Computed values

When VLiO2F2 (P21/c) (metal: Li, start: crystal) is calculated with r2SCAN, the reduction limit against Li is 3.73 V, the capacity for Li of the first step of reduction is 70 mAh/g, the oxidation limit against Li is 4.38 V and the capacity for Li of the first step of oxidation is 105 mAh/g.
We ran r2SCAN on Cr2SbAsO6 (R3) (metal: Li) and found that its reduction limit against Li is 2.65 V and its capacity for Li of the first step of reduction is 76 mAh/g.
We ran r2SCAN on Zn3Si2S7 (P1) (metal: Li) and found that its reduction limit against Li is 2.01 V and its capacity for Li of the first step of reduction is 150 mAh/g.
When BeCuS2 (P-4m2) (metal: Li) is calculated with r²SCAN+rVV10, the reduction limit against Li is 2.06 V and the capacity for Li of the first step of reduction is 131 mAh/g.
When MnLi2N2 (Ibam) (metal: Li) is calculated with r2SCAN, the reduction limit against Li is 0.82 V, the capacity for Li of the first step of reduction is 92 mAh/g, the oxidation limit against Li is 1.01 V and the capacity for Li of the first step of oxidation is 554 mAh/g.